With HSE06@PBE, we obtain for Mg3Y2As4 [P-43m] (+1.5% biaxial strain in the (001) plane, other dimensions held) a calculated energy gap of 1.98 eV.